[r²SCAN] Ba₂HfIrO₆ [#225]: L* value = 46, CIELAB a* = -3, colour coordinate b* = -5, CIE 1976 a,b chroma = 6
[r2SCAN+rVV10] NbIBrCl₂ [#71]: calculated Eg^dir = 1.25 eV, calculated Eg^SOC = 1.21 eV
[HSE] Y₃ScS₆ [#11]: calculated Eg^dir = 1.85 eV, calculated Eg^SOC = 1.84 eV
[r²SCAN] Ca₇La₄Ge₆ [#12]: enthalpy of formation = -0.71 eV per atom